orthorhombic KGe₂N₃ (Cmc2₁); DD-r2SCANH with spin-orbit coupling; computed energy gap 3.99 eV
tetragonal AgZn₂InS₄ (silver zinc indium sulfide) (I4̄2m); HSE06 with spin-orbit coupling where it matters, at 300 K; density of states effective mass of holes calculated with the HSE06 hybrid functional 1.58 mₑ
monoclinic RbMn₂Se₄ (rubidium manganese selenide) (P2/m); r2SCAN meta-GGA; E_form -0.89 eV/atom
monoclinic Mg₂ZnS₃ (magnesium zinc sulfide) (Cc); HSE06 hybrid DFT; computed energy gap 4.07 eV
LiNi2O4 (Imma); r2SCANh; computed smallest direct gap 1.79 eV; density ρ 4.92 g/cm3; decomposition energy (negative if stable) -13 meV/atom
hexagonal Hf₂GaN (hafnium gallium nitride) (P6₃/mmc); Boltzmann equation in the hybrid HSE06; coherence (tunnelling) conductivity normalised to total κL at 300 K (HSE06 + BTE) 0.46 %; mode-averaged relative phonon linewidth ⟨Γ/ω⟩ (HSE06 + BTE, 300 K) 0.73 %
orthorhombic Sc₂AlB₆ (scandium aluminum boride) (Pbam), (231) face; r2SCAN meta-GGA; surface energy σ 2.33 J/m^2
orthorhombic SrCr₂O₄ (strontium chromium oxide) (Pmmn), (001) face; r2SCAN meta-GGA; surface energy σ 1.61 J/m^2